First-principles data

## PbPo2Sn(11-20) surface in R-3m, 9.2 Å thick
PBEsol results
ionization potential: 4.37 eV

## KAcSeTe in R3m, (11-20) surface, 7.0 Å film
PBEsol results
ionization potential: 4.07 eV

## CdCu2In2Se5(010) surface in Cm, 4.1 Å thick
HSE06 results
ionization potential: 5.51 eV

## CuBiO3, (001) film, about 13 Å thick (on the ordered crystal's own axes)
HLE16 results
ionization potential: 6.76 eV